DFT results

TiPt₂Zn₂ (#12) by r2SCAN -> reflectance (λ = 450 nm) 53 %, reflectance (λ = 550 nm) 55 %, reflectance (λ = 633 nm) 55 %, reflectance (λ = 650 nm) 56 %
Pd₂Zn₂In (#127) by r2SCAN -> reflectance (λ = 450 nm) 51 %, reflectance (λ = 550 nm) 55 %, reflectance (λ = 633 nm) 63 %, reflectance (λ = 650 nm) 65 %
TaPd₆Ga (#123) by r2SCAN -> reflectance (λ = 450 nm) 62 %, reflectance (λ = 550 nm) 61 %, reflectance (λ = 633 nm) 60 %, reflectance (λ = 650 nm) 61 %
Cu₂GeTe₃ (#44) by r2SCAN+rVV10 -> reflectance (λ = 450 nm) 37 %, reflectance (λ = 550 nm) 34 %, reflectance (λ = 633 nm) 30 %, reflectance (λ = 650 nm) 30 %
Ag3Bi4O12 (Im-3) by r2SCAN -> reflectance (λ = 450 nm) 32 %, reflectance (λ = 550 nm) 25 %, reflectance (λ = 633 nm) 27 %, reflectance (λ = 650 nm) 28 %
Mg₃InBi (#63) by r2SCAN+rVV10 -> reflectance (λ = 450 nm) 69 %, reflectance (λ = 550 nm) 68 %, reflectance (λ = 633 nm) 70 %, reflectance (λ = 650 nm) 70 %
MgTiPt₁₄ (#123) by r2SCAN -> reflectance (λ = 450 nm) 68 %, reflectance (λ = 550 nm) 74 %, reflectance (λ = 633 nm) 72 %, reflectance (λ = 650 nm) 72 %
γ′-Fe₄N by r2SCAN -> reflectance (λ = 450 nm) 47 %, reflectance (λ = 550 nm) 46 %, reflectance (λ = 633 nm) 51 %, reflectance (λ = 650 nm) 51 %
TaNb2C3 (C2/m) by r2SCAN -> reflectance (λ = 450 nm) 31 %, reflectance (λ = 550 nm) 45 %, reflectance (λ = 633 nm) 54 %, reflectance (λ = 650 nm) 57 %
Nb2MoIr (P4/mmm) by r2SCAN -> reflectance (λ = 450 nm) 58 %, reflectance (λ = 550 nm) 63 %, reflectance (λ = 633 nm) 69 %, reflectance (λ = 650 nm) 69 %
TiRhPt₄ (#12) by r2SCAN -> reflectance (λ = 450 nm) 67 %, reflectance (λ = 550 nm) 65 %, reflectance (λ = 633 nm) 65 %, reflectance (λ = 650 nm) 65 %
LaIr₃B₂ (#191) by r2SCAN -> reflectance (λ = 450 nm) 44 %, reflectance (λ = 550 nm) 53 %, reflectance (λ = 633 nm) 54 %, reflectance (λ = 650 nm) 54 %